First-principles data

Compound & Space group & Theory & Energy separation of the spin-split valence bands [meV] & Valence-band spin-splitting coefficient α [eV Å] & CB spin splitting [meV] & Spin-splitting strength α in the conduction band [eV Å] \\
\hline
C₂H₁₄N₂O₁₆P₄Sc₂ & No. 13 & r²SCAN with spin–orbit coupling & 0.00 & 0.00 & 0.00 & 0.00 \\